AuTiHfN (Cmcm), (001)-oriented surface, film thickness 6.4 Å by r2SCAN meta-GGA => mean density of states in a window of roughly ±0.2 eV centred on E<sub>F</sub> 0.571 states/eV per atom
WTl<sub>2</sub>Cl<sub>4</sub>Br<sub>2</sub> (C2/m) by rev-vdW-DF2 => mean density of states in a window of roughly ±0.2 eV centred on E<sub>F</sub> 1.083 states/eV per atom
Mo<sub>3</sub>TaTi<sub>2</sub> (P4mm) by BEEF-vdW => mean density of states in a window of roughly ±0.2 eV centred on E<sub>F</sub> 1.158 states/eV per atom
AlTi<sub>8</sub> (I4/mmm), (001)-oriented surface, film thickness 5.9 Å by DFT (PBEsol) => mean density of states in a window of roughly ±0.2 eV centred on E<sub>F</sub> 1.411 states/eV per atom
HfGe (Fm-3m) by r2SCAN meta-GGA => mean density of states in a window of roughly ±0.2 eV centred on E<sub>F</sub> 0.219 states/eV per atom, average band velocity magnitude at E<sub>F</sub> 5.699 10⁵ m/s
Pb6S5 (C2/m), (110) surface, 5.9 Å film by N12 (remark: doubtful: the average over energy may be far from the value at the Fermi level itself, and can even change the other way) => mean density of states in a window of roughly ±0.2 eV centred on E<sub>F</sub> 0.353 states/eV per atom
W5Mo4 (C2/m), (100) surface, 18.9 Å film by HISS => mean density of states in a window of roughly ±0.2 eV centred on E<sub>F</sub> 0.596 states/eV per atom
RhMnTiHf, (110) film, thickness ≈ 9 Å by DFT (PBEsol) => mean density of states in a window of roughly ±0.2 eV centred on E<sub>F</sub> 0.857 states/eV per atom, spin polarization around the Fermi energy -51.63 %, maximum local spin moment 1.835 Bohr magnetons